DFT results

1. cubic Y2O3, Al–vacancy complex (Al_Y–V_O), charge state +1, C1 symmetry: HSE06 at r2SCAN's lattice average Al–O bond length over 4 bonds to the defect Al 1.863 Å